Computed values

[PBEsol ΔSCF on r2SCAN+rVV10 geometries] Mo(110)-(2×1)-O (θ = 1/2, 3-fold hollow sites), Cl atom (in ClMoO2; bonded to Mo) of the adsorbed product of the step MoO2Cl2 → MoO2Cl* + Cl*, 0.89 nm⁻² coverage (remark: its lab check passed, but had no case like this; the product may have lower forms): core-level Cl 2p3/2 binding energy (from the Fermi level, calibrated to one measured line) = 198.19 eV
[HSE06 ΔSCF on r2SCAN+rVV10 geometries] F/AlN(0001) at θ = 0.75 F per surface Al, Cl atom (bonded to Si) of intact adsorbed SiCl4, 1.00 nm⁻² coverage (remark: its lab check passed, but had no case like this; the slab has an unscreened polarization field; the slab's own field lowers the top's lines by roughly 0.55 eV against the substrate's; at best metastable, as a reacted form is lower; a bond of the surface opens): core-level Cl 2p3/2 binding energy (from the vacuum level of the adsorbate-free surface, calibrated to one measured line) = 207.00 eV
[r2SCAN ΔSCF on r2SCAN+rVV10 geometries] bare h-La2O3(0001), Cl atom (bonded to Mo, and to La of the surface) of intact adsorbed MoO2Cl2, 0.83 nm⁻² coverage (remark: its lab check passed, but had no case like this; a little less sure, as it converged slowly): core-level Cl 2p3/2 binding energy (from the vacuum level of the adsorbate-free surface, calibrated to one measured line) = 203.21 eV
[PBEsol ΔSCF on r2SCAN+rVV10 geometries] clean Ge(100)-p(2×2) with buckled dimers, Cl atom (bonded to Al; one of 2 alike) of intact adsorbed AlCl3, 0.78 nm⁻² coverage (remark: its lab check passed, but had no case like this): core-level Cl 2p3/2 binding energy (from the vacuum level of the adsorbate-free surface, calibrated to one measured line) = 203.58 eV
[HSE06 ΔSCF on r2SCAN+rVV10 geometries] adsorbate-free β-Si3N4(10-10), Cl atom (bonded to Si) of intact adsorbed SiH2Cl2, 0.76 nm⁻² coverage (remark: its lab check passed, but had no case like this; at best metastable, as a reacted form is lower): core-level Cl 2p3/2 binding energy (from the vacuum level of the adsorbate-free surface, calibrated to one measured line) = 206.32 eV
[PBEsol ΔSCF on r2SCAN geometries] amorphous HfO2 between Ti3AlC(001) electrodes, added Cl atom (bonded to 1 Al at 2.24 Å and 2 Hf at 2.59 to 2.63 Å; 1.9 Å into the amorphous HfO2 from the electrode's outer plane) at Cl on O's site (1.9 Å into the amorphous HfO2 from the electrode's outer plane) in a stack (remark: atoms' shifts narrowly missed their lab check; one small model of the interface; the stack's own moments are left out; the oxide's binding energies are probably too high): core-level Cl 2p3/2 binding energy (from the Fermi level, calibrated to one measured line) = 200.37 eV
[r2SCAN ΔSCF on r2SCAN+rVV10 geometries] bare silicon (111) in the adatom and rest-atom (2×2) reconstruction, Cl atom (in Cl3Zr; bonded to Zr; one of 3 alike) of reacted ZrCl4 (split into Cl3Zr (on Si) and Cl (on Si)), 0.65 nm⁻² coverage (remark: its lab check passed, but had no case like this; the real surface's full reconstruction is left out; other products may be lower): core-level Cl 2p3/2 binding energy (from the vacuum level of the adsorbate-free surface, calibrated to one measured line) = 203.45 eV
[r2SCAN ΔSCF on r2SCAN+rVV10 geometries] clean (111) facet of bixbyite-structured In2O3, Cl atom (in Cl4Ta; bonded to Ta, and to In of the surface; Cl-Ta 2.55 Å, Cl-surface In 2.51 Å) of reacted TaCl5 (split into Cl4Ta (on In and O) and Cl (on In)), 0.56 nm⁻² coverage (remark: its lab check passed, but had no case like this; other products may be lower): core-level Cl 2p3/2 binding energy (from the vacuum level of the adsorbate-free surface, calibrated to one measured line) = 204.09 eV
[r2SCAN ΔSCF on r2SCAN+rVV10 geometries] (111) face of TiN with NH filling all positions of the missing next nitrogen layer, Cl atom (bonded to Zr; accepting an H bond from N; one of 4 alike) of intact adsorbed ZrCl4, 1.08 nm⁻² coverage (remark: its lab check passed, but had no case like this; an idealized termination): core-level Cl 2p3/2 binding energy (from the Fermi level, calibrated to one measured line) = 197.94 eV
[PBEsol ΔSCF on r2SCAN+rVV10 geometries] Ir(111) surface with a 1/4 ML (2×2) oxygen overlayer in fcc hollow sites, Cl atom (bonded to Sn; one of 2 alike) of intact adsorbed SnCl4, 0.98 nm⁻² coverage (remark: its lab check passed, but had no case like this; at best metastable, as a reacted form is lower): core-level Cl 2p3/2 binding energy (from the Fermi level, calibrated to one measured line) = 197.79 eV
[HSE06 ΔSCF on r2SCAN+rVV10 geometries] bare monoclinic HfO2(001), Cl atom (bonded to Si, and to Hf of the surface) of intact adsorbed SiMe3Cl, coverage 0.95 per nm² (remark: its lab check passed, but had no case like this; the surface is metastable, as it has a lower form; at best metastable, as a reacted form is lower; a bond of the surface opens): core-level Cl 2p3/2 binding energy (from the vacuum level of the adsorbate-free surface, calibrated to one measured line) = 206.34 eV
[PBEsol ΔSCF on r2SCAN+rVV10 geometries] bare monoclinic ZrO2(001), Cl atom (in ClMoO2; bonded to Mo) of reacted MoO2Cl2 (split into ClMoO2 (on O and Zr) and Cl (on Zr)), coverage 0.93 per nm² (remark: its lab check passed, but had no case like this; the surface is metastable, as it has a lower form; other products may be lower): core-level Cl 2p3/2 binding energy (from the vacuum level of the adsorbate-free surface, calibrated to one measured line) = 204.81 eV
[RPBE ΔSCF on r2SCAN+rVV10 geometries] clean Ag(111) surface, Cl atom (in Cl4Mo; bonded to Mo, and to 2 Ag of the surface) of the adsorbed product of the step MoCl5 → MoCl4* + Cl*, 0.87 nm⁻² coverage (remark: its lab check passed, but had no case like this; may be in another magnetic state; the product may have lower forms): core-level Cl 2p3/2 binding energy (from the Fermi level, calibrated to one measured line) = 197.08 eV
[r2SCAN ΔSCF on r2SCAN+rVV10 geometries] W(110)-(2×1)-O (θ = 1/2, 3-fold hollow sites), Cl atom (in Cl3Hf; bonded to Hf; one of 2 alike) of reacted HfCl4 (split into Cl3Hf (on O and W) and Cl (on W)), 0.88 nm⁻² coverage (remark: its lab check passed, but had no case like this; other products may be lower): core-level Cl 2p3/2 binding energy (from the Fermi level, calibrated to one measured line) = 198.65 eV
[PBEsol ΔSCF on HSE06 geometries] Si(110) with an overlayer of SiO2, added Cl atom (bonded to 1 Si at 2.03 Å; 2.4 Å into the amorphous SiO2 from the interface) at a Si dangling bond (backed by two O and one Si) with added Cl (charge 0; 1.8 Å into the amorphous SiO2 from the interface) in a stack (remark: atoms' shifts narrowly missed their lab check; one small model of the interface): core-level Cl 2p3/2 binding energy (from the valence band maximum of Si, calibrated to one measured line) = 199.16 eV
[HSE06 ΔSCF on r2SCAN+rVV10 geometries] wurtzite ZnO(10-10) fluorinated to 11.9 F/nm², Cl atom (bonded to Mo, and to 2 Zn of the surface) of intact adsorbed MoO2Cl2, 0.75 nm⁻² coverage (remark: its lab check passed, but had no case like this; the surface is metastable, as it has a lower form; partly dissociated, with a bond stretched by over 18%; at best metastable, as a reacted form is lower; a bond of the surface opens): core-level Cl 2p3/2 binding energy (from the vacuum level of the adsorbate-free surface, calibrated to one measured line) = 205.30 eV
[PBEsol ΔSCF on r2SCAN+rVV10 geometries] clean, distorted cubic TaN(100) surface, Cl atom (bonded to B, and to Ta of the surface; one of 2 alike) of intact adsorbed BCl3, 0.65 nm⁻² coverage (remark: its lab check passed, but had no case like this; the thin slab distorts; the surface is metastable, as it has a lower form; the slab is probably too thin, so it may be 0.4 eV off; a bond of the surface opens): core-level Cl 2p3/2 binding energy (from the Fermi level, calibrated to one measured line) = 200.33 eV
[RPBE ΔSCF on r2SCAN+rVV10 geometries] clean Pd(111) surface, Cl atom (in Cl3Si; bonded to Si, and to Pd of the surface) of reacted Si2Cl6 (split into Cl3Si (on Pd), 2 × Cl (on Pd) and ClSi (on Pd)), 0.95 nm⁻² coverage (remark: its lab check passed, but had no case like this; other products may be lower): core-level Cl 2p3/2 binding energy (from the Fermi level, calibrated to one measured line) = 198.23 eV
[PBEsol ΔSCF on r2SCAN+rVV10 geometries] Si0.5Ge0.5(100)-(2×1) with the dangling bond of every dimer atom saturated by one Cl, surface Cl atom (bonded to Si of the adsorbate; 2.4 Å above the adsorbate-free surface's top heavy atom) beside reacted trisilylamine (split into ClH8NSi3 (with Cl from the slab, with no bond to the surface) and H (on Ge)), 0.82 nm⁻² coverage (remark: its lab check passed, but had no case like this; one random arrangement of the alloy; other products may be lower): core-level Cl 2p3/2 binding energy (from the vacuum level of the adsorbate-free surface, calibrated to one measured line) = 204.94 eV
[RPBE ΔSCF on r2SCAN+rVV10 geometries] clean Ni(111) surface, Cl atom (in Cl4Mo; bonded to Mo, and to Ni of the surface; one of 2 alike) of the adsorbed product of the step MoCl5 → MoCl4* + Cl*, 1.20 nm⁻² coverage (remark: its lab check passed, but had no case like this; the product may have lower forms): core-level Cl 2p3/2 binding energy (from the Fermi level, calibrated to one measured line) = 198.38 eV
[HSE06 ΔSCF on r2SCAN+rVV10 geometries] bare Cu2O(111), Cl atom (in C3H7Cl2Si; bonded to Si, and to Cu of the surface) of reacted Si(nPr)Cl3 (split into C3H7Cl2Si (on Cu and O) and Cl (on Cu)), coverage 0.81 per nm² (remark: its lab check passed, but had no case like this; another termination may be more stable; the surface is metastable, as it has a lower form; includes a rearrangement of the slab; other products may be lower): core-level Cl 2p3/2 binding energy (from the vacuum level of the adsorbate-free surface, calibrated to one measured line) = 205.64 eV
[r2SCAN ΔSCF on r2SCAN+rVV10 geometries] hydroxylated anatase TiO2 (001) facet with 4.7 singly coordinated OH groups per nm², Cl atom (bonded to Si, and to Ti of the surface; accepting an H bond from O; one of 2 alike) of intact adsorbed Si(nPr)Cl3, 0.78 nm⁻² coverage (remark: its lab check passed, but had no case like this; the real surface's full reconstruction is left out): core-level Cl 2p3/2 binding energy (from the vacuum level of the adsorbate-free surface, calibrated to one measured line) = 204.44 eV
[PBEsol ΔSCF on r2SCAN+rVV10 geometries] bare InP (110) substrate, Cl atom (bonded to In of the surface) of reacted SiCl4 (split into Cl3Si (on P) and Cl (on In)), 0.68 nm⁻² coverage (remark: its lab check passed, but had no case like this; other products may be lower): core-level Cl 2p3/2 binding energy (from the vacuum level of the adsorbate-free surface, calibrated to one measured line) = 202.59 eV
[PBEsol ΔSCF on r2SCAN+rVV10 geometries] hydroxylated α-Al2O3(0001) surface with 15.3 bridging OH groups per nm², Cl atom (in Cl4Si2; bonded to Si; accepting an H bond from O; one of 3 alike) of the adsorbed product of the step O-H* + O-Si(SiCl3)Cl2* → (O)2Si(SiCl3)Cl* + HCl (earlier: Si2Cl6 binds at O-H and loses Cl as HCl; SiCl3 = trichlorosilyl), 0.73 nm⁻² coverage (remark: its lab check passed, but had no case like this; the product may have lower forms): core-level Cl 2p3/2 binding energy (from the vacuum level of the adsorbate-free surface, calibrated to one measured line) = 204.34 eV
[r2SCAN ΔSCF on r2SCAN+rVV10 geometries] bare Ta(110), Cl atom (in BCl; bonded to B) of reacted BCl3 (split into BCl (on Ta) and 2 × Cl (on Ta)), coverage 0.81 per nm² (remark: its lab check passed, but had no case like this; other products may be lower): core-level Cl 2p3/2 binding energy (from the Fermi level, calibrated to one measured line) = 198.48 eV
[RPBE ΔSCF on r2SCAN+rVV10 geometries] Si-terminated bare CoSi2(111) surface (outermost trilayer Si-Co-Si), Cl atom (in Cl2MoO; bonded to Mo) of reacted MoOCl4 (split into Cl2MoO (on Co and Si), Cl (on Si) and Cl (on Co and Si)), 0.91 nm⁻² coverage (remark: its lab check passed, but had no case like this; other products may be lower): core-level Cl 2p3/2 binding energy (from the Fermi level, calibrated to one measured line) = 197.82 eV
[PBEsol ΔSCF on r2SCAN+rVV10 geometries] OH-terminated MgO(111) with a bridging OH density of 13.1 nm⁻², Cl atom (bonded to Si; accepting 2 H bonds from O; Cl-Si 2.25 Å) of intact adsorbed SiH2Cl2, 1.09 nm⁻² coverage (remark: its lab check passed, but had no case like this; at best metastable, as a reacted form is lower; a bond of the surface opens): core-level Cl 2p3/2 binding energy (from the vacuum level of the adsorbate-free surface, calibrated to one measured line) = 201.64 eV
[HSE06 ΔSCF on r2SCAN+rVV10 geometries] bare InAs (110) substrate, Cl atom (in ClMoO2; bonded to Mo) of the adsorbed product of the step MoO2Cl2 → MoO2Cl* + Cl*, 0.64 nm⁻² coverage (remark: its lab check passed, but had no case like this; the product may have lower forms; less sure, as electrons probably drifted into a level that the hole pulls down): core-level Cl 2p3/2 binding energy (from the vacuum level of the adsorbate-free surface, calibrated to one measured line) = 204.20 eV
[PBEsol ΔSCF on r2SCAN+rVV10 geometries] OH-terminated amorphous SiO2 (4.1 OH nm⁻²), Cl atom (in Cl2Mo; bonded to Mo; Cl-Mo 2.24 Å) of the adsorbed product of the step O-H* + (O)2MoCl3* → (O)3MoCl2* + HCl (earlier: MoCl5 binds at O-H and loses Cl as HCl, then the grafted group loses Cl as HCl to another O-H), 0.69 nm⁻² coverage (remark: its lab check passed, but had no case like this; one small patch, and a learned potential made the glass; the surface is metastable, as it has a lower form; the product may have lower forms): core-level Cl 2p3/2 binding energy (from the vacuum level of the adsorbate-free surface, calibrated to one measured line) = 205.37 eV
[PBEsol ΔSCF on HSE06 geometries] Al2O3 film on the As-terminated GaAs(001) substrate, added Cl atom (bonded to 1 Al at 2.32 Å; 0.2 Å into the GaAs from the interface) at an As dangling bond (backed by two Ga) with added Cl (charge 0; 0.5 Å into the GaAs from the interface) in a stack (remark: atoms' shifts narrowly missed their lab check; one small model of the interface; the passivant doesn't stay bonded at the defect; the defect has rebonded away from its first site): core-level Cl 2p3/2 binding energy (from the valence band maximum of GaAs, calibrated to one measured line) = 198.30 eV
[PBEsol ΔSCF on r2SCAN+rVV10 geometries] amorphous Ta2O5 with 4.7 OH per nm², Cl atom (bonded to Ta of the surface) of reacted SiH2Cl2 (split into ClH2Si (on O) and Cl (on Ta)), coverage 0.79 per nm² (remark: its lab check passed, but had no case like this; one small patch, and a learned potential made the glass; the surface is metastable, as it has a lower form; other products may be lower): core-level Cl 2p3/2 binding energy (from the vacuum level of the adsorbate-free surface, calibrated to one measured line) = 202.61 eV
[HSE06 ΔSCF on r2SCAN+rVV10 geometries] bare diamond(100) with an (2×1) reconstruction of symmetric dimers, Cl atom (bonded to C of the surface) of reacted BCl3 (split into BCl2 (on C) and Cl (on C)), 0.99 nm⁻² coverage (remark: its lab check passed, but had no case like this; other products may be lower): core-level Cl 2p3/2 binding energy (from the vacuum level of the adsorbate-free surface, calibrated to one measured line) = 205.17 eV